Computed values

- (11-20) Bi2La3S surface [P-3m1, no. 164], slab thickness = 6.7 Å: hybrid DFT (HSE06) electron work function 3.3 eV
- (10-11) AgPd2Y4 surface [R-3m, no. 166], slab thickness = 8.4 Å: HISS average DOS within approximately ±0.2 eV of the Fermi level 0.695 states/eV per atom
- Li2S [P63/mmc], (11-20) surface, 5.8 Å film: LAK (remark: doubtful: it includes the strain energy of another functional's geometry) γ_surf 0.6 J/m2
- Mg2CdZn2S5 [I-4m2], As substituting for S (next to 2 Cd and 2 Mg), 1 in 25: DFT-PBEsol net spin magnetic moment per cell 1 μ_B, maximum local spin moment 0.326 μ_B